Formula; Space group; Case; Theory; Remark; Result
ordered Sn0.25Si0.75; Pmmn; keeping the GeSi3 lattice; PBEsol; without LO-TO splitting; highest-frequency Γ mode without LO–TO splitting 556 cm⁻¹
RbAlPH; P63mc; (0001)-plane biaxial strain: +3%; SCAN; -; "strain energy 12.92 meV atom⁻¹; mean in-plane normal stress in the tension-positive convention 3.041 GPa"
double perovskite Ba2ScTaO6; -; -; r²SCAN+rVV10; -; average volume per atom 14 Å³ per atom
Ru5NiAl6; P4/mmm; -; PBEsol; -; average volume per atom 13 Å³ per atom
HfZr2Al; I4/mmm; -; PET-MAD-S 1.6 (machine-learned potential); -; "C44 45.54 GPa; Poisson's ratio from the Hill-averaged bulk and shear moduli 0.320; longitudinal wave velocity of the polycrystalline aggregate 4.347 km s⁻¹; transverse elastic wave velocity in the polycrystal 2.238 km s⁻¹; elastic Debye temperature θ_D 270.4 K"
ordered ZnSe0.5Te0.5; P3m1; -; PBEsol on HSE06 bands+SOC; -; "directionally averaged electron mobility at room temperature 711.3 cm²/(V s); mobility of electrons within the basal plane at room temperature 679.4 cm²/(V s); μ_e,∥c (300 K) 775.3 cm²/(V s); direction-averaged hole drift mobility at room temperature 150.2 cm²/(V s); hole mobility perpendicular to the c axis at room temperature 203.8 cm²/(V s); μ_h along c at room temperature 43.16 cm²/(V s)"
RbSnAlF6; P1; -; DD-r²SCANH; -; calculated minimum direct band gap 8.531 eV
ZrNbAlC; P-3m1; -; PBEsol; -; "frequency of the lowest Γ-point optical mode (negative values denote imaginary frequencies) 75.69 cm⁻¹; basal-plane resistivity due to electron-phonon scattering at room temperature 29.48 micro-ohm cm; phonon resistivity ρ_ph parallel to c at room temperature 51.80 micro-ohm cm; electron-phonon coupling parameter 0.236; electronic mean free path at room temperature 8.660 nm"